Simulation summary

The band of the Si-O stretch of OH bonded to Si (mixed with the bend of OH bonded to Si; motion of the slab's own bonds; 6 modes per cell) at the reacting site before the step O-H* + Mo(NtBu)2(NMe2)2 → O-Mo(NtBu)2(NMe2)* + HNMe2 on (101) surface of α-cristobalite SiO2 with 4.9 Q³ silanols/nm² (simulation cell of 1.6 nm²) was studied in r2SCAN+rVV10 (remark: such values missed their lab check in r2SCAN+rVV10), where its position of the band's lowest-lying mode in the harmonic approximation equals 890 cm-1, its ω_harm (highest mode of the band) equals 957 cm-1, its harmonic wavenumber for polarization perpendicular to the surface equals 921 cm-1 and its IR frequency in the harmonic approximation, with the E-field along the surface equals 913 cm-1.